{"formula": "As₂Ga₂In₅P₅", "sg": "Cm, no. 8", "case": "Zn_Ga (next to 4 P), sublattice concentration 1/6", "xc": "GGA-PBEsol", "remark": "doubtful", "energy of substitution [eV]": 0.7}
{"formula": "HfPtSe₆Sn", "sg": "R3, no. 146", "case": "nanosheet, 1-layer-thick film", "xc": "rVV10", "effective mass of electrons [m_0]": 1.27}
{"formula": "Ba2SrCaO4", "sg": "P2/m", "case": "neutral Ba vacancy (site 1 of 2), 32-atom cell, from the pure elements", "xc": "r²SCAN+D4", "defect formation enthalpy ΔH_f [eV]": 6.6}
{"formula": "Ti4TaAl5", "sg": "P2/m", "case": "(110) surface, 10.3 Å film", "xc": "r²SCAN+SOC", "theoretical E_gap [eV]": 0.0}
{"formula": "C₃Hf₄N", "case": "(110)-oriented slab, ~11 Å thick ({100} of the parent cubic lattice), outermost C replaced by O", "xc": "HSEsol", "density of states N(E) averaged over approximately E_F ± 0.2 eV [states/eV per atom]": 0.346}
{"formula": "AlAsGa₅P₅", "sg": "P3m1, no. 156", "case": "V_Ga× (site 1 of 5), cell size N_atoms = 48", "xc": "PBEsol+SOC", "max. atomic spin moment m_s [μ_B]": 0.208, "highest atom-resolved orbital moment m_L in absolute value [μ_B]": 0.004}
{"formula": "ordered W₀.₂₅Mo₀.₇₅Se₁.₇₅Te₀.₂₅", "sg": "P3m1, no. 156", "case": "In_W, sublattice concentration 1/4", "xc": "r²SCAN+D3(BJ)", "lattice parameter a [Å]": 3.367, "c-axis length [Å]": 26.18, "⟨d⟩ from the doped site to its 6 NNs [Å]": 2.649, "atomic volume change ΔΩ/Ω_0 [%]": 1.788}
{"formula": "F₇RbSc₂", "sg": "Cmmm, no. 65", "xc": "SevenNet-l3i5 (machine-learned potential)", "V/N [A^3/atom]": 15}